When Ir-doped Σ19 (116)[1-10] symmetric tilt grain boundary in bcc Mo (solute at the Mo site with the most free volume, 1 atom per 0.61 nm²) is calculated with r2SCAN (remark: this method missed its lab check), the segregation energy from a substitutional site in bulk Mo (negative if bound) is -0.59 eV.
We ran r2SCAN on Pb at the Mo(001)/TiN(001) coincidence interface (substituting for Mo 1.8 Å from the interface plane, one solute atom per 0.79 nm², matched at 8:9 surface cells, rotated by 45°, TiN strained by -0.7% and -0.7%) (remark: not checked against measurements; an idealized interface, with no sites tried inside the TiN) and found that its segregation energy from a substitutional site in bulk Mo (negative if bound) is -1.87 eV.